Simulation summary

Crystal & Symmetry & Theory & Lowest optical-branch frequency at the BZ center (negative for an imaginary mode) [1/cm] \\
\hline
InAl2PAs2 & Cm & PBEsol & 68.00 \\